DFT results

Mg3RhSn (113) (space group Cmcm, #63); DFT-r2SCAN; work function: 3.93 eV
ScPd3Sn (001) (space group Cmcm, #63); DFT-r2SCAN; work function: 4.27 eV
ZrRhP (013) (space group Pnma, #62); DFT-r2SCAN; work function: 3.86 eV
Ni3PdSi4 (001) (space group P21/m, #11), non-spin-polarized; DFT-r2SCAN; work function: 4.69 eV
Ti5ON4 (space group Immm), (011) surface; DFT-r2SCAN; work function: 3.14 eV
WRu2Be (311) (space group Fm-3m, #225); DFT-r2SCAN; work function: 4.07 eV
ZrTi2N (space group Cmmm), (021) surface; DFT-r2SCAN; work function: 3.39 eV
PtZn4 (space group I4/m), (121) surface; DFT-r2SCAN; work function: 4.67 eV
IrAl3 (space group P63/mmc), (10-10) surface; DFT-r2SCAN; work function: 3.73 eV
BaPd3Au2 (space group P6/mmm), (21-30) surface; DFT-r2SCAN; work function: 3.59 eV
BaPt4GaGe (131) (space group Cmmm, #65); r²SCAN+rVV10; work function: 3.29 eV
Sc5S2 (311) (space group C2/c, #15); r²SCAN+rVV10; work function: 3.24 eV
In2Bi (0001) (space group P63/mmc, #194); r²SCAN+rVV10; work function: 4.09 eV
Y2TiN (space group Immm), (105) surface; DFT-r2SCAN; work function: 2.86 eV
TaMoN2 (space group Pmmn), (012) surface; DFT-r2SCAN; work function: 4.28 eV
Sc5Ge2Sb2 (100) (space group Cmce, #64); DFT-r2SCAN; work function: 4.55 eV
La3PtSn (100) (space group Pnma, #62); r²SCAN+rVV10; work function: 2.96 eV
Sc2ZrN2 (010) (space group Immm, #71); DFT-r2SCAN; work function: 2.50 eV
B2 LuAu (110); DFT-r2SCAN; work function: 3.59 eV
CeAu2Al2 (space group P4/nmm), (111) surface; DFT-r2SCAN; work function: 3.81 eV
rock salt LaAs (100); DFT-r2SCAN; work function: 3.79 eV
GdCu4Hg (110) (space group F-43m, #216); DFT-r2SCAN; work function: 4.21 eV
PrPdHg5 (space group P4/mmm), (112) surface; DFT-r2SCAN; work function: 3.67 eV
Ba12SrAu7 (10-10) (space group R-3, #148); DFT-r2SCAN; work function: 2.25 eV
Ti5Ge4 (111) (space group Pnma, #62); DFT-r2SCAN; work function: 4.30 eV
Lu3Pt4 (11-20) (space group R-3, #148); DFT-r2SCAN; work function: 4.17 eV
Ti2V3C4 (201) (space group C2/m, #12); DFT-r2SCAN; work function: 3.50 eV
Y3Pd2 (21-31) (space group R-3, #148); r²SCAN+rVV10; work function: 3.44 eV
La3SbSe2 (space group Immm), (010) surface; DFT-r2SCAN; work function: 2.71 eV
Ti5Te (201) (space group C2/m, #12); DFT-r2SCAN; work function: 3.31 eV
Y2Pt3Cu (10-14) (space group R-3m, #166); DFT-r2SCAN; work function: 3.32 eV
Rh2TaGa (111) (space group Fm-3m, #225); DFT-r2SCAN; work function: 5.04 eV